{"formula": "ZnO (zinc oxide)", "case": "copper–nitrogen defect pair (Cu_Zn–N_O), charge 0, spin 1, about C1 symmetry, nucleus: Zn with 3 O at 1.96 Å and 1 N at 2.06 Å, 3.16 Å from the atom with the most spin", "xc": "PBEsol on HSE06 geometries", "remark": "the isotropic part lacks core polarization", "⁶⁷Zn Fermi contact parameter a [MHz]": 5.74, "b(⁶⁷Zn) (hyperfine convention A∥ = a + 2b) [MHz]": 3.46}
{"formula": "InGaZnO4 (indium gallium zinc oxide)", "sg": "#10", "case": "gallium vacancy, Ga and Zn ordered in rows, charge 0, spin 1/2, about C1 symmetry, nucleus: Zn with 5 O at 1.95 to 2.24 Å, 2.94 Å from the atom with the most spin", "xc": "DD-PBE0 on HSE06 geometries", "remark": "the state is in doubt; the isotropic part lacks core polarization", "⁶⁷Zn Fermi contact parameter a [MHz]": -6.31, "b(⁶⁷Zn) (hyperfine convention A∥ = a + 2b) [MHz]": -0.41}
{"formula": "Si", "case": "zinc–zinc defect pair (Zn_Si–Zn_Si), charge 0, spin 1, about D3d symmetry, nucleus: Zn with 3 Si at 2.38 Å and 1 Zn at 2.80 Å, part of the defect, 2.38 Å from the atom with the most spin, mean of 2 alike", "xc": "HSE06 hybrid DFT", "remark": "the ground state is unsure; probably depends on the cell's size; the isotropic part lacks core polarization", "⁶⁷Zn Fermi contact parameter a [MHz]": -15.9, "b(⁶⁷Zn) (hyperfine convention A∥ = a + 2b) [MHz]": -3.18}